Computed values

Mn3SiO8 in C2/m by r2SCAN+U → maximum local magnetic moment 2.54 μ_B, saturation magnetic polarisation Js 0.00 T, E(lowest non-FM order) − E(FM) -22 meV per magnetic atom
Sr2NiPd3 in R-3m, double counting: fixed, bands: r2scan, kelvin: 600 by r2SCAN+DMFT at 600 K with a fixed double counting, paramagnetic → calculated paramagnetic-phase band gap from dynamical mean-field theory 0.0 eV, DMFT mass enhancement 1.19, γ_DMFT per f.u. 6.7 mJ/(mol K²), largest dynamically screened local magnetic moment along a single axis in the paramagnetic phase (DMFT) 0.10 μ_B, maximum DMFT instantaneous local moment √⟨m_z²⟩ 0.89 μ_B
BiInTe in P-3m1 by optB86b-vdW → V/N 37.6 Å³/atom
LaNbF7 in P21/c by r2SCAN+rVV10 → V/N 13.2 Å³/atom
BaPF in P2₁/m, monoclinic by DFT (r2SCAN) → V/N 24.9 Å³/atom
GaSnTe in R-3m, (0001) surface by r2SCAN+rVV10 → surface formation energy 0.12 J/m²
BeMnF₆ in Imm2, orthorhombic by r2SCAN+U → net spin moment 0.00 μB/atom
YFeSi₂ in Cmcm, orthorhombic, (170) surface by DFT (r2SCAN) → surface formation energy 1.37 J/m²
Na₂S₅ in Pnma, orthorhombic, (010) surface by DFT (r2SCAN) → E_vac − E_VBM 5.42 eV
LaNbSn₂ in Amm2, orthorhombic by DFT (r2SCAN) → formation energy from the elements -0.54 eV per atom
WBO4 in I41/amd by r2SCAN+U → calculated energy band gap 2.21 eV
NbMoC₂ in R3̄m, rhombohedral by DFT (r2SCAN) → shear elastic modulus 178 GPa, Young modulus 453 GPa
Cr5S8 in C2/m by PBEsol+DMFT at 600 K with a fixed double counting → percentage of magnetic-ion-derived states at the poorer edge of the DMFT gap Eg, reported as 0 if Eg is zero or set by a wide band 0.00 %, DMFT lasting moment m averaged over the Cr sites 2.86 μ_B
Be3B14 in R3m by SCAN (remark: the magnetic order is undecided) → net spin moment 0.03 μB/atom
Fe₂S₃ in Cc, monoclinic by DFT (r2SCAN) → net spin moment 0.00 μB/atom
La₃Ru₇ in P6̄m2, hexagonal by DFT (r2SCAN) → formation energy from the elements -0.07 eV per atom